1T-SiTe₂ | optB86b-vdW | D_calc: 5.66 g/cm3 | ΔE vs. competing phases: 73 meV atom⁻¹ | total DOS at the Fermi energy: 0.58 per eV per atom; vs measured: SiTe2 (phase not stated): density 4.39 g/cm³
Sc₂CuAl₃ (R3̄m) | DFT-PBEsol | D_calc: 3.86 g/cm3 | ΔE vs. competing phases: -4 meV atom⁻¹ | total DOS at the Fermi energy: 0.76 per eV per atom
TlCa₈Cr₇F₄₀ (P1̄) | r2SCAN+U | D_calc: 3.39 g/cm3 | ΔE vs. competing phases: 18 meV atom⁻¹
Ti2Co21B6 (Fm-3m), (111) surface | the study of adsorption in BEEF-vdW (on RPBE's structures) | BEEF-vdW ensemble uncertainty in the O adsorption energy: 0.21 eV
TiCdAl2 (P4/mmm) | DFT-r2SCAN | calculated band gap: 0.00 eV
α-FeSi₂(111) | DFT-r2SCAN | γ_surf: 1.94 J/m2
1T-RhTe2 (P-3m1), orbitals: Rh Te | r2SCAN+rVV10 | isolated-layer ionization energy IE (work function if metallic): 5.20 eV | ΔE_vac across an isolated layer: 0.00 eV | calculated band gap increase from bulk to freestanding monolayer: 0.00 eV | areal magnetization of an isolated monolayer: 0 μB per nm² | layer exfoliation energy: 44.7 meV Å⁻²
Pr₂Sn₃Bi (Cmmm) | DFT-r2SCAN | D_calc: 7.84 g/cm3 | ΔE vs. competing phases: 39 meV atom⁻¹ | total DOS at the Fermi energy: 0.34 per eV per atom